{"compound": "Zn2Hg3Te5", "space_group": "No. 8", "method": "r2SCAN", "remark": "doubtful: the gap is so narrow that the bands may be inverted", "hole conductivity effective mass (directional harmonic mean) [mₑ]": 0.064}
{"compound": "InCs2H5", "space_group": "No. 123", "system": "uniaxial strain ε = -1% along [110]", "method": "r2SCAN", "hole conductivity effective mass (directional harmonic mean) [mₑ]": 0.807, "E_strain [meV/atom]": 0.133, "σ (uniaxial, tension positive) [GPa]": -0.145}
{"compound": "TiLa3O4Cl5", "space_group": "No. 62", "system": "under biaxial strain of -3% in the (100) plane", "method": "r2SCAN+D3(BJ)", "hole conductivity effective mass (directional harmonic mean) [mₑ]": 0.935, "E_strain [meV/atom]": 15.52, "direction-averaged in-plane stress σ_ip (positive for tension) [GPa]": -4.446}
{"compound": "PbSrAsSbO6", "space_group": "F-43m", "method": "HLE17", "remark": "doubtful", "hole conductivity effective mass (directional harmonic mean) [mₑ]": 0.731}
{"compound": "C7H6ClNO2", "space_group": "P-1", "system": "at 4.5 GPa", "method": "r2SCAN", "hole conductivity effective mass (directional harmonic mean) [mₑ]": 3.164}
{"compound": "PAt3", "space_group": "No. 148", "method": "r2SCAN+D3(BJ)", "hole conductivity effective mass (directional harmonic mean) [mₑ]": 1.586, "Voigt–Reuss–Hill shear modulus [GPa]": 6.29, "polycrystalline Young's modulus (Hill) [GPa]": 15.22, "stiffness matrix element C11 [GPa]": 22.47, "stiffness matrix element C12 [GPa]": 5.59}
{"compound": "Al2Ga4P3As3", "space_group": "No. 6", "system": "uniaxial strain ε = +1.2% along [100]", "method": "r2SCAN", "hole conductivity effective mass (directional harmonic mean) [mₑ]": 0.213, "E_strain [meV/atom]": 1.283, "σ (uniaxial, tension positive) [GPa]": 1.607}
{"compound": "HgCaKSb", "space_group": "No. 215", "system": "keeping the KBaHgSb lattice", "method": "r2SCAN", "remark": "doubtful", "hole conductivity effective mass (directional harmonic mean) [mₑ]": 0.654}
{"compound": "oxalonitrile", "space_group": "No. 61", "system": "at p = 0.5 GPa", "method": "LDA", "remark": "doubtful: the cell may not be fully relaxed", "hole conductivity effective mass (directional harmonic mean) [mₑ]": 3.323}
{"compound": "ZnCd2S2Se", "space_group": "No. 44", "method": "r2SCAN", "hole conductivity effective mass (directional harmonic mean) [mₑ]": 0.351}
{"compound": "C11H20N2Te3", "space_group": "No. 1", "method": "optPBE-vdW", "remark": "doubtful", "hole conductivity effective mass (directional harmonic mean) [mₑ]": 2.937}
{"compound": "Hf3Br2Cl4", "space_group": "No. 156", "method": "r2SCAN+D3(BJ)", "hole conductivity effective mass (directional harmonic mean) [mₑ]": 0.562}